DFT results

harmonic transition-state theory on r2SCAN+rVV10//rev-vdW-DF2 predicts that the reaction Ru(cymene)(chd)* + O* → Ru(chd)* + cyclo[C(CH(CH3)2)CHCHC(CH3)(O)CHCH]* on Ru(10-11) (chd: 1,3-cyclohexadiene, cymene: p-cymene) (remark: the same calculation in rev-vdW-DF2 missed its lab check on barriers; the path may rise further; only an estimate, as no saddle converged) has a log10(k_f/s⁻¹) at 200 °C, per site at unit coverages of -5.4, a log10(k_f/s⁻¹) at 300 °C, per site at unit coverages of -2.2 and a log10(k_f/s⁻¹) at 400 °C, per site at unit coverages of 0.1.
harmonic transition-state theory on rev-vdW-DF2 predicts that Rh(cyclo-CCHCHCHCH)(CO)2* → Rh(CO)2* + cyclo-CCHCHCHCH* on Rh(100) (remark: this method missed its lab check on barriers; an adsorbate's ring lies on the surface, and has nearly left its metal) has a log10 of the forward rate coefficient in s⁻¹ at 200 °C of 5.6, a log10 of the forward rate coefficient in s⁻¹ at 300 °C of 6.9 and a log10 of the forward rate coefficient in s⁻¹ at 400 °C of 7.7.